{"compound": "ilmenite TiMgO3", "system": "(0001) surface plane, 18.5 Å film", "method": "BLYP", "ionization energy [eV]": 5.76}
{"compound": "TiVO4", "space_group": "I-4m2", "system": "(100) surface, 7.5 Å film", "method": "PBEsol", "remark": "doubtful: it includes the strain energy of another functional's geometry", "E_surf [J/m²]": 0.63}
{"compound": "In3AlO6 (indium aluminum oxide)", "space_group": "R3, rhombohedral", "method": "PBEsol", "enthalpy of formation [eV per atom]": -1.95}
{"compound": "Ni3Zn2Sn2 intermetallic", "space_group": "C2/m, monoclinic", "system": "(001) surface plane, 14.1 Å film", "method": "PBEsol", "E_surf [J/m²]": 1.31}
{"compound": "SnZrSSe3", "space_group": "P3m1, trigonal", "system": "Al on the Sn site, 1 in 4", "method": "MACE-MPA-0+D3(BJ) (machine-learned potential)", "substitutional energy [eV]": -0.63}
{"compound": "La2O3 (lanthanum oxide)", "space_group": "P6/mmm, hexagonal", "system": "neutral La monovacancy, 30-atom cell, O-rich", "method": "MACE-MPA-0 (machine-learned potential)", "energy of formation [eV]": 1.25}
{"compound": "WAl5 intermetallic", "space_group": "P6322, hexagonal", "system": "neutral W monovacancy, 48-atom cell, W-rich", "method": "r²SCAN+rVV10", "remark": "doubtful: it includes the strain energy of another functional's geometry", "energy of formation [eV]": 2.91}
{"compound": "LaAlO3 (lanthanum aluminum oxide)", "space_group": "I4/mcm, tetragonal", "system": "(100) surface plane, 10.8 Å film", "method": "PBE", "electron affinity (EA) [eV]": 2.36}